Task: estimate the r2SCAN on HSE06 geometries result for Al replacing Si (Al_Si) in 4H-SiC (4H polytype, charge 0, spin 1/2, on the hexagonal site of Si, about C1 symmetry, nucleus: Si with 4 C at 1.85 to 1.90 Å, 1.85 Å from the atom with the most spin, mean of 2 alike) (remark: the cell is far too small for this state; sensitive to the k-mesh).
Answer: net spin on the atom (in its Voronoi cell) 0.000 electrons

Task: estimate the PBEsol on HSE06 geometries result for the complex formed by C replacing Si and C replacing Si (C_Si–C_Si) in alpha-quartz SiO2 (charge +1, spin 1/2, about C1 symmetry, nucleus: Si with 4 O at 1.60 to 1.66 Å, 1.66 Å from the atom with the most spin).
Answer: net spin on the atom (in its Voronoi cell) -0.003 electrons

Task: estimate the r2SCAN on HSE06 geometries result for the complex formed by a substitutional Al impurity and a substitutional Au impurity (Al_Si–Au_Si) in Si (charge +1, spin 1/2, about Cs symmetry, nucleus: Si with 4 Si at 2.33 to 2.36 Å, 6.17 Å from the atom with the most spin, mean of 2 alike).
Answer: net spin on the atom (in its Voronoi cell) 0.026 electrons

Task: estimate the DD-PBE0 on HSE06 geometries result for the complex formed by Si replacing Hf and an O vacancy (Si_Hf–V_O) in m-HfO2 (charge -1, spin 1/2, on the O site with 3 Hf at a mean 2.08 Å, about C1 symmetry, nucleus: Si with 2 O at 1.70 to 1.74 Å and 1 Hf at 2.75 Å, part of the defect and with the most spin).
Answer: net spin on the atom (in its Voronoi cell) 0.512 electrons

Task: estimate the r2SCAN on HSE06 geometries result for P on Ge's site next to a vacancy of Si in zinc-blende SiGe in F-43m (an ordered alloy, charge -1, spin 1, about C3v symmetry, nucleus: Ge with 4 Si at 2.40 to 2.41 Å, 4.09 Å from the atom with the most spin, mean of 3 alike) (remark: the ground state is unsure).
Answer: net spin on the atom (in its Voronoi cell) 0.026 electrons

Task: estimate the PBEsol on HSE06 geometries result for B replacing Si (B_Si) in β-Si3N4 in P63/m, no. 176 (charge 0, spin 1/2, about Cs symmetry, nucleus: Si with 4 N at 1.72 to 1.81 Å, 1.81 Å from the atom with the most spin, mean of 2 alike).
Answer: net spin on the atom (in its Voronoi cell) 0.002 electrons

Q: What does r2SCAN on HSE06 geometries give for the complex formed by Al replacing Hf and an O vacancy (Al_Hf–V_O) in ordered Hf0.5Zr0.5O2 in Pc, no. 7 (polar orthorhombic phase, Hf and Zr in alternate (001) planes, charge 0, spin 1/2, on the O site with 2 Hf and 2 Zr at a mean 2.19 Å, about C1 symmetry, nucleus: Hf with 6 O at 2.03 to 2.21 Å, with the most spin)?
A: The net spin on the atom (in its Voronoi cell) is 0.263 electrons.